1. TlCdSbCl6 (space group P312), (11-20) slab, 6.8 Å thin film: TASK VBM depth below vacuum 7.55 eV
2. zinc blende BAs, (1 1 0) slab, 6.8 Å thin film: DFT-PBEsol VBM depth below vacuum 5.25 eV
3. Cd3ZnS2Te2 (space group P3m1), (11-20) slab, 10.7 Å thin film: PBEsol+D3(BJ) VBM depth below vacuum 5.46 eV
4. K5AuI4 (potassium gold iodide) (space group I4/mmm), (1 0 0) slab, 9.8 Å thin film: DFT (r2SCAN) VBM depth below vacuum 5.21 eV